First-principles data

At the r²SCAN+U level, FeCuO3 in R-3 shows a modulus of rigidity (G) of 92 GPa and a modulus of elasticity in tension of 241 GPa.

According to r²SCAN+U, sodium uranate(V) in Pnma has a modulus of rigidity (G) of 58 GPa.

According to DFT (r2SCAN), ordered AgGaTe0.5S1.5 in C2 has a modulus of rigidity (G) of 18 GPa and a modulus of elasticity in tension of 50 GPa.

At the DFT (r2SCAN) level, VFeCoGa in F-43m shows a modulus of rigidity (G) of 110 GPa and a modulus of elasticity in tension of 275 GPa.

According to DFT (r2SCAN), ordered Hf0.25Zr0.75O2 in P1 has a modulus of rigidity (G) of 109 GPa and a modulus of elasticity in tension of 280 GPa.

At the r²SCAN+rVV10 level, Cd2Hg in I4/mmm shows a modulus of rigidity (G) of 13 GPa and a modulus of elasticity in tension of 37 GPa.

According to r²SCAN+rVV10, CuAsTe in C2/m has a modulus of rigidity (G) of 12 GPa and a modulus of elasticity in tension of 33 GPa.

At the r²SCAN+rVV10 level, Hf7WN8 in Fm-3m shows a modulus of rigidity (G) of 166 GPa and a modulus of elasticity in tension of 419 GPa.

According to DFT (r2SCAN), Gd2Zn in I4/mmm has a modulus of rigidity (G) of 30 GPa and a modulus of elasticity in tension of 75 GPa.

At the r²SCAN+rVV10 level, MgCs2F4 in I4/mmm shows a modulus of rigidity (G) of 20 GPa and a modulus of elasticity in tension of 53 GPa.

At the DFT (r2SCAN) level, δ-dinickel silicide shows a modulus of rigidity (G) of 73 GPa and a modulus of elasticity in tension of 197 GPa. When it is measured, the Young's modulus is 160.88 GPa.

According to r²SCAN+rVV10, BiTi5 in P21/m has a modulus of rigidity (G) of 48 GPa and a modulus of elasticity in tension of 126 GPa.

According to r²SCAN+rVV10, IrCd8Hg7Se8S8 in P1 has a modulus of rigidity (G) of 14 GPa and a modulus of elasticity in tension of 39 GPa.

At the DFT (r2SCAN) level, yttrium dodecaboride in Fm-3m shows a modulus of rigidity (G) of 213 GPa and a modulus of elasticity in tension of 484 GPa.

At the DFT (r2SCAN) level, Fe2YSi2 in I4/mmm shows a modulus of rigidity (G) of 73 GPa and a modulus of elasticity in tension of 183 GPa.

At the r²SCAN+rVV10 level, Pd3Y4Si in Pmm2 shows a modulus of rigidity (G) of 28 GPa and a modulus of elasticity in tension of 75 GPa.

According to DFT (r2SCAN), YPd in Pm-3m has a modulus of rigidity (G) of 34 GPa and a modulus of elasticity in tension of 92 GPa.

According to r²SCAN+rVV10, Rb2Sn2NH3 in P21/c has a modulus of rigidity (G) of 7 GPa and a modulus of elasticity in tension of 18 GPa.

At the r²SCAN+rVV10 level, HfK2O3 in P63/mcm shows a modulus of rigidity (G) of 46 GPa and a modulus of elasticity in tension of 119 GPa.

At the r²SCAN+rVV10 level, Ba3Sb2S7 in P1 shows a modulus of rigidity (G) of 12 GPa and a modulus of elasticity in tension of 31 GPa.

At the DFT (r2SCAN) level, Nb3InO9 in C2/c shows a modulus of rigidity (G) of 10 GPa and a modulus of elasticity in tension of 26 GPa.

According to DFT (r2SCAN), α-tungsten has a modulus of rigidity (G) of 162 GPa and a modulus of elasticity in tension of 416 GPa. Experimentally, it has a shear modulus of 151.4 GPa (single crystal, maximum over crystal directions) and a Young's modulus of 400 GPa (wire).

At the DFT (r2SCAN) level, Ti3ON in Imm2 shows a modulus of rigidity (G) of 91 GPa and a modulus of elasticity in tension of 238 GPa.

At the DFT (r2SCAN) level, CrHfSi in Pnma shows a modulus of rigidity (G) of 97 GPa and a modulus of elasticity in tension of 235 GPa.